DFT results

melt-quenched amorphous Si₀.₇₇Mg₀.₂₃O₀.₇₄₂N₀.₆₈₅ | r²SCAN with HSE06's shift (remark: a learned potential made the glass) | calculated Tauc band gap: 5.06 eV | optical constant n at 633 nm: 1.770
melt-quenched amorphous (ZrO₂)₀.₅₉₅(Bi₂O₃)₀.₁₉(TiO₂)₀.₂₁₄ | r²SCAN with HSE06's shift (remark: a learned potential made the glass) | calculated Tauc band gap: 3.68 eV | optical constant n at 633 nm: 2.290
amorphous Zn50Ge24W20In6 oxide | r²SCAN+rVV10 (remark: a learned potential made the glass) | density: 5.647 g cm⁻³ | elastic modulus (E): 62.4 GPa | cation coordination number (mean): 4.53 | average bond distance: 1.918 Å | per-atom formation energy: -1.84 eV/atom
melt-quenched amorphous Ga₁₁Si₁₈S₇₁ | a learned potential | density: 2.011 g cm⁻³ | atom density: 34.12 atoms/nm³ | average CN: 2.625
amorphous Zr35Hf25La25Ti15 oxide | r²SCAN+rVV10 (remark: a learned potential made the glass) | density: 6.403 g cm⁻³ | elastic modulus (E): 112 GPa | cation coordination number (mean): 6.46 | average bond distance: 2.207 Å | per-atom formation energy: -3.67 eV/atom
melt-quenched amorphous Ga₁₂Ge₂₀Te₃₀S₃₈ | r²SCAN with HSE06's shift (remark: a learned potential made the glass) | optical constant n at 1550 nm: 2.921
melt-quenched amorphous (Ta₂O₅)₀.₇₈(Bi₂O₃)₀.₂₂ | r²SCAN with HSE06's shift (remark: a learned potential made the glass) | calculated Tauc band gap: 4.34 eV | optical constant n at 633 nm: 2.168
melt-quenched amorphous Ge₃₀Se₇₀ (at.%) | r²SCAN with HSE06's shift (remark: a learned potential made the glass; this method failed a lab check: Tauc gap, between like materials) | calculated Tauc band gap: 1.70 eV